We ran DFT (r2SCAN) on a Ga atom (neighbours O at 1.83, 1.87, 1.88 and 1.91 Å; nearest metal Zn at 2.98 Å; 4.57 Å from the defect) at an O vacancy (charge +1; the missing O was bonded to 2 Ga and 2 Zn; nearest metals Ga at 1.8 Å, Zn at 2.0 Å, Zn at 2.3 Å, Ga at 2.4 Å and Ga at 3.6 Å) in amorphous InGaZnO₄ cooled from the melt at 3 K/ps (remark: a learned potential made the glass; this form is never the stable one in HSE06) and found that its integrated s spin density within the atom's PAW sphere is 0.003 electrons, its p-projected spin density integrated over the atomic PAW sphere is 0.003 electrons and its d-orbital spin population in the atom's PAW sphere is 0.001 electrons.